Q: What does MACE-MPA-0 (machine-learned potential) give for rhombohedral Gd₆TaO₁₂ in R3̄?
A: The Hill-averaged shear modulus GH is 60.89 GPa, the Hill-averaged Young's modulus is 160.4 GPa, the elastic constant C11 is 229.5 GPa, the elastic constant C12 is 114.6 GPa, the elastic constant C13 is 93.85 GPa and the elastic constant C33 is 249.6 GPa.

Q: What does MACE-MPA-0 (machine-learned potential) give for orthorhombic La₂Pd₂Ag in Cmmm?
A: The Hill-averaged shear modulus GH is 19.37 GPa, the Hill-averaged Young's modulus is 52.20 GPa, the ν_VRH is 0.347, the longitudinal sound velocity vl (polycrystalline) is 3.234 km/s, the polycrystalline transverse sound velocity is 1.565 km/s and the θD from elastic constants is 178.8 K.

Task: estimate the PET-MAD-S 1.6 (machine-learned potential) result for tetragonal CsKGa₂Pb₂ in P4mm (remark: doubtful: it relaxed to a cell whose proportions differ from the given one's by over 8%).
Answer: Hill-averaged shear modulus GH 8.73 GPa, Hill-averaged Young's modulus 22.74 GPa, elastic constant C11 35.92 GPa, elastic constant C12 14.14 GPa, elastic constant C13 12.01 GPa and elastic constant C33 26.77 GPa

Q: What does optB88-vdW give for tetragonal CaPbTe₂ in P4/mmm?
A: The Hill-averaged shear modulus GH is 21.54 GPa, the Hill-averaged Young's modulus is 54.41 GPa, the elastic constant C11 is 69.24 GPa, the elastic constant C12 is 37.11 GPa and the elastic constant C13 is 7.47 GPa.

Q: What does MACE-MPA-0 (machine-learned potential) give for tetragonal FeCo₅Zn₂ in I4/mmm?
A: The Hill-averaged shear modulus GH is 68.30 GPa, the Hill-averaged Young's modulus is 181.4 GPa, the elastic constant C11 is 315.2 GPa, the elastic constant C12 is 60.31 GPa, the elastic constant C13 is 159.3 GPa and the elastic constant C33 is 194.2 GPa.

Task: estimate the SevenNet-0 (machine-learned potential) result for rhombohedral Mg₂FePtO₆ in R3̄.
Answer: Hill-averaged shear modulus GH 60.24 GPa, Hill-averaged Young's modulus 158.0 GPa, elastic constant C11 253.0 GPa, elastic constant C12 112.3 GPa, elastic constant C13 95.92 GPa and elastic constant C33 171.4 GPa

Q: What does MACE-MPA-0 (machine-learned potential) give for monoclinic PtPd₅ in C2/m?
A: The Hill-averaged shear modulus GH is 52.20 GPa, the Hill-averaged Young's modulus is 141.5 GPa, the ν_VRH is 0.355, the longitudinal sound velocity vl (polycrystalline) is 4.226 km/s, the polycrystalline transverse sound velocity is 2.002 km/s and the θD from elastic constants is 269.2 K.

Task: estimate the PET-OMat-S (machine-learned potential) result for monoclinic Fe₂CoNi₃ in P2/m.
Answer: Hill-averaged shear modulus GH 83.82 GPa, Hill-averaged Young's modulus 217.4 GPa, ν_VRH 0.297, longitudinal sound velocity vl (polycrystalline) 5.788 km/s, polycrystalline transverse sound velocity 3.112 km/s and θD from elastic constants 463.9 K